[v2-sregTM] Mg2Ir2Al in Immm, (010) face, 5.6 Å thick (remark: doubtful): average DOS within approximately ±0.2 eV of the Fermi level = 0.358 states/eV per atom
[PBEsol] Li2Mg2BiAs in P-4m2: B0 = 41 GPa
[PET-OMAD-S (machine-learned potential)] GeSi3 in P3m1, neutral Si-site vacancy (V_Si) (site 3 of 6), Ge-rich limit, 32-atom supercell: E_form = 3.29 eV
[LDA] monoclinic GaTe in C2/m, 2D sheet, thickness 1 layer: electron affinity = 3.50 eV
[HSE06] Ag2Te2S in C2/m (remark: doubtful: it includes the strain energy of another functional's geometry): E_f = -0.01 eV per atom
[rev-vdW-DF2] SrCaPb2Te4 in P2/m, neutral Te-site vacancy (V_Te) (next to 1 Ca, 3 Pb and 2 Sr), supercell size: 32 atoms: calculated maximum bandgap in the neighbourhood of the Fermi energy = 0.937 eV, calculated HOMO-LUMO gap = 0.937 eV
[r²SCAN+D3(BJ)+SOC] Hg2ZnS3 in Cmc21: electron effective mass = 0.08 m0
[r2SCAN] EuAuAs in P6_3/mmc, (11-20) face, 4.4 Å thick: work function = 3.54 eV
[r2SCAN] Ta3W4Cr in P4/mmm, Mn incorporated on the Cr sublattice (Mn_Cr), substitution level 1/4: average DOS within approximately ±0.4 eV of the Fermi level = 0.528 states/eV per atom
[PBEsol] Ti2N2O in Cmc21, (010) surface, 6.0 Å film: specific surface energy = 1.42 J/m^2
[LDA] Sn3Ge4Si3 in Imm2, B incorporated on the Sn sublattice (B_Sn) (site 2 of 3), substitution level 1/9: calculated HOMO-LUMO gap = 0.000 eV
[r2SCAN] Zr6VGa2 in P-62m, (10-10) face, 6.5 Å thick: work function = 3.41 eV